Calculated properties

| Compound | Space group | Theory | E_form [eV/atom] |
|---|---|---|---|
| 4H-BaCrO3 | P6_3/mmc | r2SCAN+U | -2.60 |